{"formula": "ScMgCu4Al2", "sg": "P4/mmm", "xc": "r2SCAN", "bulk modulus K [GPa]": 111}
{"formula": "tetragonal Fr2RbHg2F7", "sg": "I4/mmm, No. 139", "xc": "r2SCAN", "atomic volume [Å³/atom]": 21}
{"formula": "monoclinic Tl2Rh2PuO6", "sg": "C2/m, No. 12", "xc": "r2SCAN shifted to the HSE06 gap", "RI at 589 nm (33° from the c axis)": 2.16, "real part of the refractive index at 589 nm with the electric field 33° off the a axis": 2.33, "n_b(589 nm)": 2.39}
{"formula": "rhombohedral Pb2PoI2", "sg": "R-3m, No. 166", "xc": "r2SCAN+rVV10", "formation energy per atom [eV per atom]": -0.6}
{"formula": "monoclinic Sr2CeUO6", "sg": "P21/c, No. 14", "xc": "r2SCAN+U", "E above hull [meV atom⁻¹]": 0.0, "density ρ [g/cm3]": 6.67}
{"formula": "orthorhombic TmRhGe", "sg": "Pnma, No. 62", "xc": "r2SCAN", "atomic volume [Å³/atom]": 18}
{"formula": "monoclinic C16H14O6Zn", "sg": "P21, No. 4", "xc": "HSE06", "computed band-gap energy [eV]": 3.5}
{"formula": "tetragonal CuGa4Al", "sg": "I4/mcm, No. 140", "xc": "r2SCAN", "mean Bader basin volume V_Bader of Cu [Å³]": 15.2, "mean Bader basin volume V_Bader of Ga [Å³]": 18.0, "mean Bader basin volume V_Bader of Al [Å³]": 11.3}